First-principles data

When O<sub>i</sub> in Bi<sub>2</sub>MgO<sub>4</sub> [C2/m, No. 12] (defect formation energy minimized over growth conditions) is calculated with r2SCAN with HSE06 band edges, the defect formation energy at the valence band maximum (q = -2) is 4.99 eV.

We ran r2SCAN with HSE06 band edges on N<sub>Ga</sub> in GaAl<sub>7</sub>N<sub>8</sub> [Cm, No. 8] (defect formation energy minimized over growth conditions) and found that its defect formation energy at the valence band maximum (q = +2) is 5.70 eV, its defect formation energy at the valence band maximum (q = +1) is 6.91 eV, its defect formation energy at the valence band maximum (q = 0) is 9.21 eV, its defect formation energy at the valence band maximum (q = -1) is 12.07 eV, its defect formation energy at the valence band maximum (q = -3) is 19.60 eV and its defect formation energy at the valence band maximum (q = -4) is 24.97 eV.